Computed values

Calculations on a surface Mg atom (bonded to 5 O, and to F of the adsorbate; level with the adsorbate-free surface's top heavy atom; one of 3 alike) beside intact adsorbed hexafluorobutadiene on clean MgO(100) slab (coverage = 0.71/nm2) with HSE06 ΔSCF on r2SCAN+rVV10 geometries (remark: its lab check passed, but had no case like this; at best metastable, as a reacted form is lower) yield a core-level Mg 2p3/2 binding-energy shift (relative to the substrate's own line) of 0.99 eV.